Calculated properties

Mg3Rh2Cu3 [Pmmm] by r2SCAN meta-GGA -> 450 nm reflectance 54 %, 550 nm reflectance 56 %, 633 nm reflectance 62 %, 650 nm reflectance 63 %
Pt3Sr4Si [#25] by r2SCAN meta-GGA -> 450 nm reflectance 43 %, 550 nm reflectance 45 %, 633 nm reflectance 43 %, 650 nm reflectance 43 %
PdCoSb [#129] by r2SCAN meta-GGA -> 450 nm reflectance 43 %, 550 nm reflectance 54 %, 633 nm reflectance 59 %, 650 nm reflectance 59 %
CaF [#129] by r2SCAN+rVV10 -> 450 nm reflectance 24 %, 550 nm reflectance 54 %, 633 nm reflectance 62 %, 650 nm reflectance 63 %
Pd2LaBa [#11] by r2SCAN meta-GGA -> 450 nm reflectance 41 %, 550 nm reflectance 45 %, 633 nm reflectance 48 %, 650 nm reflectance 48 %
Zn3Au4Ni [#123] by r2SCAN meta-GGA -> 450 nm reflectance 64 %, 550 nm reflectance 70 %, 633 nm reflectance 74 %, 650 nm reflectance 75 %
Rh5Sn3 [Pbam] by r2SCAN meta-GGA -> 450 nm reflectance 53 %, 550 nm reflectance 59 %, 633 nm reflectance 62 %, 650 nm reflectance 63 %
HfAgZn [P-6m2] by r2SCAN meta-GGA -> 450 nm reflectance 55 %, 550 nm reflectance 62 %, 633 nm reflectance 66 %, 650 nm reflectance 66 %
ScAgAl [P-6m2] by r2SCAN meta-GGA -> 450 nm reflectance 44 %, 550 nm reflectance 50 %, 633 nm reflectance 59 %, 650 nm reflectance 60 %
Ru2Ta2La [#139] by r2SCAN meta-GGA -> 450 nm reflectance 50 %, 550 nm reflectance 52 %, 633 nm reflectance 52 %, 650 nm reflectance 52 %
Au5Ba [#155] by r2SCAN meta-GGA -> 450 nm reflectance 40 %, 550 nm reflectance 51 %, 633 nm reflectance 62 %, 650 nm reflectance 64 %
Ga7Mg [#225] by r2SCAN meta-GGA -> 450 nm reflectance 92 %, 550 nm reflectance 90 %, 633 nm reflectance 92 %, 650 nm reflectance 92 %
ScZrPd3 [C2/m] by r2SCAN meta-GGA -> 450 nm reflectance 43 %, 550 nm reflectance 39 %, 633 nm reflectance 45 %, 650 nm reflectance 46 %
Co2TmB2C [#139] by r2SCAN meta-GGA -> 450 nm reflectance 53 %, 550 nm reflectance 59 %, 633 nm reflectance 57 %, 650 nm reflectance 56 %
WMoNi6 [Pmm2] by r2SCAN meta-GGA -> 450 nm reflectance 66 %, 550 nm reflectance 63 %, 633 nm reflectance 62 %, 650 nm reflectance 62 %
GaIr4La [#191] by r2SCAN meta-GGA -> 450 nm reflectance 59 %, 550 nm reflectance 52 %, 633 nm reflectance 60 %, 650 nm reflectance 60 %